Computed values

LaLi₂N₃Si (C2/m)
functional: HSE06 hybrid DFT
calculated least direct gap: 2.62 eV

LaMgNaO₆Te (R3)
functional: r2SCAN meta-GGA
volume: 12.0 Å³/atom

AlCuTe₂ (P-4m2)
functional: HSE06 hybrid DFT
volume: 27.6 Å³/atom

Cd₂HgPd (I4/mmm)
functional: DFT (PBE)
net moment: 0.00 μB/atom